| crystal | space group | system | theory | remark | result |
|---|---|---|---|---|---|
| OScY3 | #221 | - | r²SCAN | - | electronic DOS in a window of about ±0.4 eV centered on the Fermi energy 1.156 states/eV per atom |
| Au2In5Sn3 | #1 | - | r²SCAN | doubtful | electronic DOS in a window of about ±0.4 eV centered on the Fermi energy 0.384 states/eV per atom; enthalpy of mixing ΔH_mix from the Ccce end members AuSn4 and AuIn4 -11.84 meV per atom |
| Fe2NNiZn | #123 | - | PBEsol | - | electronic DOS in a window of about ±0.4 eV centered on the Fermi energy 0.819 states/eV per atom; spin polarization ratio near the Fermi energy -25.71 %; largest atomic spin magnetic moment 1.703 μ_B |
| NiPtTa6 | #200 | - | PBEsol | doubtful: the average over energy may be far from the value at the Fermi level itself, and can even change the other way | electronic DOS in a window of about ±0.4 eV centered on the Fermi energy 0.985 states/eV per atom |
| RuTi4 | #166 | - | MS0 | - | electronic DOS in a window of about ±0.4 eV centered on the Fermi energy 0.948 states/eV per atom |
| La4Ru4Si3Ge | I4mm | at 1 GPa | rev-vdW-DF2 | - | electronic DOS in a window of about ±0.4 eV centered on the Fermi energy 0.681 states/eV per atom |
| RuNi3Si8 | Pm-3m | +2.4% biaxial strain in the (001) plane | MS-B86bl | - | electronic DOS in a window of about ±0.4 eV centered on the Fermi energy 0.236 states/eV per atom |
| Mg2O8SnWZn2 | #12 | - | r²SCAN | - | electronic DOS in a window of about ±0.4 eV centered on the Fermi energy 0.200 states/eV per atom |
| VMoN2 | P312 | - | TPSS | - | electronic DOS in a window of about ±0.4 eV centered on the Fermi energy 0.479 states/eV per atom |
| AlBaSiZn2 | #42 | - | vdW-DF3-opt2 | - | electronic DOS in a window of about ±0.4 eV centered on the Fermi energy 0.342 states/eV per atom |
| N3TiW2 | #155 | - | SCAN | - | electronic DOS in a window of about ±0.4 eV centered on the Fermi energy 0.321 states/eV per atom |
| PdPt4W | #47 | - | r²SCAN | - | electronic DOS in a window of about ±0.4 eV centered on the Fermi energy 0.834 states/eV per atom |
| Y2ScRh3Ni3In3 | Imm2 | - | optB88-vdW | - | electronic DOS in a window of about ±0.4 eV centered on the Fermi energy 0.665 states/eV per atom |
| Hf2S4SeSnTe | #8 | - | rVV10 | - | electronic DOS in a window of about ±0.4 eV centered on the Fermi energy 0.218 states/eV per atom; highest Γ-point phonon frequency of the simulation cell 303.9 1/cm; enthalpy of mixing ΔH_mix from the Cm end members Hf2SnS4Se2 and Hf2SnS4Te2 -8.486 meV per atom |
| Ag2Au4BaSrZn4 | #12 | - | r²SCAN+SOC | - | electronic DOS in a window of about ±0.4 eV centered on the Fermi energy 0.337 states/eV per atom |
| CoGe2 | #64 | -0.75% equibiaxial strain in (001) | r²SCAN | - | electronic DOS in a window of about ±0.4 eV centered on the Fermi energy 0.382 states/eV per atom; E(ε) − E(0) 1.478 meV per atom; average in-plane stress (tensile positive) -2.276 GPa |
| AlGaN2Y6 | #225 | - | r²SCAN | - | electronic DOS in a window of about ±0.4 eV centered on the Fermi energy 0.374 states/eV per atom |
| Ti10PbSi | C2/m | - | r²SCAN+SOC | - | electronic DOS in a window of about ±0.4 eV centered on the Fermi energy 1.129 states/eV per atom; enthalpy of mixing ΔH_mix from the Cmmm end members Ti5Si and Ti5Pb 24.46 meV per atom |
| CN2NbV2 | #44 | - | PBEsol | - | electronic DOS in a window of about ±0.4 eV centered on the Fermi energy 0.312 states/eV per atom; GH 154.7 GPa; VRH-averaged elastic modulus E 394.3 GPa; VRH Poisson's ratio 0.274; longitudinal sound speed in the polycrystalline material 8.800 km s⁻¹; aggregate shear-wave velocity VS 4.909 km s⁻¹ |
| Al2NbS8Ta | #71 | - | LDA | - | electronic DOS in a window of about ±0.4 eV centered on the Fermi energy 0.192 states/eV per atom |
| SbZr2 | #139 | - | HSE03 | - | electronic DOS in a window of about ±0.4 eV centered on the Fermi energy 0.578 states/eV per atom |
| Ga2SbSe | C2/m | - | HSE06 | - | electronic DOS in a window of about ±0.4 eV centered on the Fermi energy 0.306 states/eV per atom |
| S3Se3Sn4 | #10 | - | LDA | - | electronic DOS in a window of about ±0.4 eV centered on the Fermi energy 0.384 states/eV per atom; enthalpy of mixing ΔH_mix from the R-3m end members Sn2Se3 and Sn2S3 7.180 meV per atom; highest Γ-point phonon frequency of the simulation cell 260.1 1/cm |
| P5Ta3 | #63 | under biaxial strain of +3% in the (010) plane, other dimensions fixed | PBEsol | doubtful: this method may have relaxed the cell to another structure than the given one | electronic DOS in a window of about ±0.4 eV centered on the Fermi energy 0.468 states/eV per atom; E(ε) − E(0) 23.83 meV per atom; average in-plane stress (tensile positive) 6.717 GPa |